Simulation summary

amorphous SiO2 with 4.1 OH per nm², reaction O-H* + RuO4 → O-RuO3(OH)* at a full inhibitor layer of pivalic acid (bound by tBuCOOH + OH* → C5H9O2* + H2O; 2.8 per nm²), 1.45 nm² cell, gas at 10 Pa by transition-state theory on optB88-vdW//r2SCAN+rVV10 (remark: not checked against measurements; one patch of a glass that a learned potential made; the slab has a lower form; with estimated vibrations) -> log10[k(250 °C)/s⁻¹] for the adsorbed precursor state reacting -1.8